DFT results

rock-salt LaS, (100) slab by r2SCAN => surface energy σ 0.64 J/m²
CsCu4S3 in P4/mmm, (101) surface by r2SCAN => surface energy σ 0.28 J/m²
Hf3NaTe6 in No. 12, (001) slab by r2SCAN+rVV10 => surface energy σ 0.24 J/m²
CdGe4N8Zn3 in No. 1, (010) slab by r2SCAN+rVV10 => surface energy σ 1.93 J/m²